amorphous In-Ga-Zn oxide (In:Ga:Zn = 1:1:2), Zn atom (neighbours O at 1.90, 1.98, 1.98 and 2.05 Å; nearest metal Zn at 2.93 Å; 2.38 Å from the defect) at interstitial H (charge 0; as H on metal; nearest metals Zn at 1.8 Å, Zn at 2.4 Å, Zn at 2.4 Å, Zn at 2.7 Å and Zn at 3.1 Å) by LAK on r²SCAN geometries (remark: a learned potential made the glass; the isotropic part lacks core polarization; this form is never the stable one in HSE06) → ⁶⁷Zn isotropic hf coupling -13.6 MHz, ⁶⁷Zn HFC tensor principal value of least magnitude -10.8 MHz, ⁶⁷Zn hyperfine tensor eigenvalue of second-largest magnitude -13.5 MHz, largest-magnitude ⁶⁷Zn A-tensor principal component -16.4 MHz
amorphous In-Zn mixed oxide with a molar In-to-Zn ratio of 1:3, Zn atom (neighbours O at 1.87, 1.94, 2.00 and 2.10 Å; nearest metal Zn at 2.83 Å; 3.14 Å from the defect) at interstitial H (charge 0; as H on metal; nearest metals Zn at 1.7 Å, Zn at 2.0 Å, Zn at 2.0 Å, Zn at 2.7 Å and Zn at 3.1 Å) by r2SCAN (remark: a learned potential made the glass; the structure isn't a minimum in HSE06; the isotropic part lacks core polarization; this form is never the stable one in HSE06) → ⁶⁷Zn isotropic hf coupling -6.1 MHz, ⁶⁷Zn HFC tensor principal value of least magnitude -5.3 MHz, ⁶⁷Zn hyperfine tensor eigenvalue of second-largest magnitude -6.1 MHz, largest-magnitude ⁶⁷Zn A-tensor principal component -6.9 MHz
amorphous InGaZnO4 generated with a cooling rate of 270 K/ps, Zn atom (neighbours O at 1.80, 1.92 and 2.01 Å; nearest metal Ga at 3.08 Å; 2.19 Å from the defect) at an O vacancy holding one H (charge 0; as H on metal; the missing O was bonded to 2 In and 1 Ga; nearest metals In at 2.0 Å, Zn at 2.2 Å, Zn at 2.6 Å, Zn at 2.7 Å and Ga at 2.9 Å) by r2SCAN (remark: not checked against measurements; a learned potential made the glass; it may ionize in a larger cell; the isotropic part lacks core polarization) → ⁶⁷Zn isotropic hf coupling -2.5 MHz, ⁶⁷Zn HFC tensor principal value of least magnitude 0.8 MHz, ⁶⁷Zn hyperfine tensor eigenvalue of second-largest magnitude -3.1 MHz, largest-magnitude ⁶⁷Zn A-tensor principal component -5.1 MHz
amorphous Ga-Zn mixed oxide with a molar Ga-to-Zn ratio of 1:2, Zn atom (neighbours O at 2.01, 2.01 and 2.13 Å; nearest metal Ga at 2.68 Å; 3.33 Å from the defect) at an O vacancy holding one H (charge 0; as H on metal; the missing O was bonded to 2 Ga and 2 Zn; nearest metals Ga at 1.8 Å, Zn at 2.6 Å, Zn at 2.8 Å, Zn at 3.3 Å and Ga at 3.4 Å) by LAK on r²SCAN geometries (remark: not checked against measurements; a learned potential made the glass; the isotropic part lacks core polarization; this form is never the stable one in HSE06) → ⁶⁷Zn isotropic hf coupling 248 MHz, ⁶⁷Zn HFC tensor principal value of least magnitude 236 MHz, ⁶⁷Zn hyperfine tensor eigenvalue of second-largest magnitude 239 MHz, largest-magnitude ⁶⁷Zn A-tensor principal component 269 MHz